r²SCAN run on FeCo47Si23B (space group P1) finished: shear modulus G = 112 GPa, Young's modulus E = 287 GPa